Computed values

[r²SCAN+rVV10] P21/c HfO2 with 37.5% of the cations replaced by Sn, 0 GPa, Hf20Sn12O64 quasirandom supercell, single configuration (remark: the monoclinic phase is strongly distorted): density = 8.918 g/cm³, effective polar phonon frequency = 284 cm-1
[r²SCAN+rVV10] Pca21-phase HfO2 in which Ce fills adjacent cation planes normal to a in turn, on 12.5% of the cation sites, no applied stress or strain, modeled with a Hf28Ce4O64 cell: density = 10.021 g/cm³, effective polar phonon frequency = 295 cm-1
[r²SCAN+rVV10] tetragonal Hf0.5Zr0.5O2 in P42/nmc with non-compensating O vacancies at 1.56% of the O sites, 0 GPa, Hf16Zr16O63 quasirandom supercell, single configuration: density = 8.320 g/cm³, effective polar phonon frequency = 177 cm-1
[r²SCAN+rVV10] substoichiometric polar Pca2_1 Hf0.75Zr0.25O2 with uncompensated oxygen vacancies occupying 1.56% of the O sublattice, 0 GPa, Hf24Zr8O63 quasirandom supercell, single configuration: density = 9.401 g/cm³, effective polar phonon frequency = 313 cm-1
[r²SCAN+rVV10] monoclinic (P21/c) ZrO2 with Mg on 3.12% of the cation sites and Mo on 3.12% of the cation sites, stress-free, one quasi-random Zr30MgMoO64 cell: density = 5.784 g/cm³, effective polar phonon frequency = 344 cm-1
[r²SCAN+rVV10] vacancy-compensated In-doped ZrO2 (monoclinic, P21/c) with 6.25% In on cation sites and 1.56% vacancies on O sites, epitaxially strained to the (111) plane of the polar phase at +2% biaxial strain, in its own lowest-energy orientation, single Zr30In2O63 SQS: density = 6.051 g/cm³, effective polar phonon frequency = 337 cm-1
[r²SCAN+rVV10] charge-compensated Lu-doped tetragonal Hf0.5Zr0.5O2 (P42/nmc) with Lu on 12.5% of cation sites and vacancies on 3.12% of O sites, 0 GPa, Hf14Zr14Lu4O62 quasirandom supercell, single configuration: density = 8.511 g/cm³, effective polar phonon frequency = 250 cm-1
[rev-vdW-DF2] solid Al(C5H6ClO2)3 (C5H6ClO2 has SMILES CC(=O)C(Cl)=C(C)[O-]), 2 formula units per primitive cell of the C2/c molecular crystal: density = 1.565 g/cm³, lattice constant along the unique axis = 9.830 Å
[r²SCAN+rVV10] wurtzite Al0.75Sc0.25N with Ca on 6.25% of the cation sites and compensating vacancies on 2.08% of the N sites, stress-free, one quasi-random Al33Sc12Ca3N47 cell: density = 3.311 g/cm³, effective polar phonon frequency (perpendicular to c) = 581 cm-1, effective polar phonon frequency (along c) = 448 cm-1
[r²SCAN+rVV10] monoclinic (P21/c) ZrO2 with Al on 6.25% of the cation sites, Y on 6.25% of the cation sites and compensating vacancies on 3.12% of the O sites, stress-free, one quasi-random Zr28Al2Y2O62 cell: density = 5.582 g/cm³, effective polar phonon frequency = 343 cm-1
[r²SCAN+rVV10] monoclinic (P21/c) HfO2 with Al on 3.12% of the cation sites and F on 1.56% of the anion sites, stress-free, one quasi-random Hf31AlO63F cell: density = 9.998 g/cm³, effective polar phonon frequency = 346 cm-1
[rev-vdW-DF2] solid Ru(C11H16)(acac)2 (C11H16 has SMILES CC1=CCC2CC1CC=C2C), molecular crystal, space group C2/c, 4 formula units per primitive cell: density = 1.521 g/cm³, lattice constant along the unique axis = 10.133 Å